{"formula": "Ba3Au3Zn", "sg": "C2/m", "xc": "r2SCAN meta-GGA", "calculated density [g cm⁻³]": 8.07, "formation energy ΔE_cp relative to the most competing phases [meV atom⁻¹]": 13, "cohesive energy (E_coh) [eV atom⁻¹]": 3.24, "density of states at the Fermi level [per eV per atom]": 0.66}
{"formula": "PbMn2F6", "sg": "P-31m", "xc": "r²SCAN+U", "bulk modulus [GPa]": 67}
{"formula": "PaMoO5", "sg": "C2/c", "xc": "r2SCAN meta-GGA", "maximum local magnetic moment [Bohr magnetons]": 0.45, "spontaneous magnetization [T]": 0.00, "FM stabilisation energy against the most favourable competing order [meV per magnetic atom]": -10}
{"formula": "ScFe2SiC", "sg": "Cmcm", "case": "(102) surface", "xc": "r2SCAN meta-GGA", "meta-GGA (r2SCAN) adsorption energy for *H [eV]": -0.789, "E_ads of CO (r2SCAN) [eV]": -2.19, "r2SCAN adsorption energy of H relative to that of CO [eV]": 1.40}
{"formula": "HfWO4", "sg": "Cmmm", "xc": "r²SCAN+rVV10", "enthalpy of formation [eV atom⁻¹]": -2.83}
{"formula": "RhAl31Bi16Sb16", "sg": "C2", "case": "(210)-oriented surface", "xc": "r²SCAN+rVV10", "specific surface energy [J m-2]": 0.66}
{"formula": "U2Re", "sg": "C2/m", "xc": "r2SCAN meta-GGA", "calculated density [g cm⁻³]": 19.80, "formation energy ΔE_cp relative to the most competing phases [meV atom⁻¹]": -22, "cohesive energy (E_coh) [eV atom⁻¹]": 6.20, "density of states at the Fermi level [per eV per atom]": 1.25}
{"formula": "Fe3Pd8", "sg": "I4/mmm", "xc": "r2SCAN meta-GGA", "net spin moment [μB/atom]": 1.10}
{"formula": "Ca3Al2N4", "sg": "P2_12_12_1", "case": "neutral N vacancy (V_N), N-rich growth conditions", "xc": "r2SCAN meta-GGA", "defect formation energy [eV]": 4.32}
{"formula": "Li7Ti7Nb5O30", "sg": "P3", "case": "(10-11)-oriented surface", "xc": "r²SCAN+rVV10", "semilocal EA [eV]": 4.39, "ionization potential (semilocal DFT) [eV]": 7.38}
{"formula": "Mg4VO5", "sg": "I4/m", "case": "(001) surface", "xc": "r²SCAN+U+rVV10", "E_ads(H) on an anion [eV]": 1.63}
{"formula": "Mo2SeS3", "sg": "P2_1/m", "xc": "G0W0@r²SCAN, before the exciton", "one-shot GW bandgap before subtracting the exciton binding energy [eV]": 1.29}
{"formula": "Mg2PtCu3", "sg": "R-3m", "xc": "r2SCAN meta-GGA", "volume per atom [Å3/atom]": 14.7}
{"formula": "Cd2TeSe", "sg": "P-4m2", "case": "carriers: electrons", "xc": "HSE06 hybrid DFT", "minimum vertical separation between the two lowest conduction bands near the CBM (HSE06, up to 5 eV) [eV]": 2.21}
{"formula": "high-temperature BaSiO3", "xc": "G0W0 with the Bethe-Salpeter equation (from r²SCAN)", "calculated binding energy of the exciton associated with the optical gap [eV]": 0.73}
{"formula": "Zr3N2", "sg": "R-3m", "case": "(0001)-oriented surface", "xc": "r2SCAN meta-GGA", "remark": "on (0001), next to Zr", "r2SCAN dissociative adsorption energy of H2O (adjacent fragments) [eV]": -4.03}
{"formula": "U8AlSb8Te7", "sg": "I4mm", "xc": "r²SCAN+rVV10", "remark": "the magnetic order is undecided", "maximum local magnetic moment [Bohr magnetons]": 2.72, "spontaneous magnetization [T]": 0.40, "magnitude of the spin polarization at the Fermi level [%]": 68}
{"formula": "Cs2Ag2TiTe4", "sg": "C222", "xc": "r²SCAN+rVV10", "calculated density [g cm⁻³]": 5.46, "formation energy ΔE_cp relative to the most competing phases [meV atom⁻¹]": -51, "cohesive energy (E_coh) [eV atom⁻¹]": 3.40}
{"formula": "Ca2AlO3Cl", "sg": "P4/nmm", "xc": "HSE06 hybrid DFT", "calculated band gap [eV]": 5.69}
{"formula": "Ti4GeC3", "sg": "P63/mmc", "case": "(10-10) surface", "xc": "r2SCAN meta-GGA", "specific surface energy [J m-2]": 2.04}
{"formula": "LiCu3S3", "sg": "R3m", "xc": "r2SCAN meta-GGA", "net spin moment [μB/atom]": 0.00}
{"formula": "OsSbTe", "sg": "P2_1/c", "xc": "the study of doping limits (r²SCAN+rVV10, against HSE06's band edges)", "n-type doping limit below the CBM [eV]": 0.56, "p-type doping limit above the VBM [eV]": 0.29}
{"formula": "RbC4O4N3H2", "sg": "P2_1/c", "xc": "r2SCAN meta-GGA", "calculated band gap [eV]": 3.84}
{"formula": "Sr4Sn4O11", "sg": "P1", "xc": "G0W0@r²SCAN, before the exciton", "one-shot GW bandgap before subtracting the exciton binding energy [eV]": 2.49}
{"formula": "Sr2PtGa", "sg": "R3m", "xc": "r²SCAN+rVV10", "calculated band gap [eV]": 0.00}
{"formula": "SrRh4Ge6", "sg": "I-42m", "xc": "r2SCAN meta-GGA", "net spin moment [μB/atom]": 0.00}
{"formula": "Ra2Ca2Bi2S", "sg": "I4/mmm", "xc": "r²SCAN+rVV10", "net spin moment [μB/atom]": 0.00}
{"formula": "Gd2ZrO5", "sg": "Pnma", "xc": "r2SCAN meta-GGA", "enthalpy of formation [eV atom⁻¹]": -3.69}
{"formula": "Cd2ZnTe3", "sg": "Cc", "case": "N at the Te position (N_Te)", "xc": "the study of a defect (r²SCAN+rVV10, against HSE06's band edges)", "ΔH_f of the defect at E_F = E_VBM + E_g/2 in its most favorable growth limit [eV]": 2.32, "mid-gap defect formation energy minimised over sites and allowed chemical potentials [eV]": 2.32}
{"formula": "B11 TiCu", "xc": "r2SCAN meta-GGA", "calculated density [g cm⁻³]": 6.56, "formation energy ΔE_cp relative to the most competing phases [meV atom⁻¹]": -10, "cohesive energy (E_coh) [eV atom⁻¹]": 4.43, "density of states at the Fermi level [per eV per atom]": 0.58, "measured": "TiCu (amorphous): density 6.25 g/cm³"}
{"formula": "Cu4Mo5O17", "sg": "P-1", "xc": "r2SCAN meta-GGA", "energy of the next band above the CBM at the same k-point, relative to the CBM [eV]": 0.13, "closest approach in energy of the top valence band to the next lower band around the VBM [eV]": 0.01, "m_h* along the lightest direction [mₑ]": 4.50, "hole effective mass in the heaviest direction [mₑ]": 27.63, "absolute VBM offset between spin channels [eV]": 0.00, "splitting between the top two valence bands at the VBM [eV]": 0.13}
{"formula": "In2GeSe", "sg": "I-42d", "xc": "HSE06 hybrid DFT", "calculated band gap [eV]": 0.42}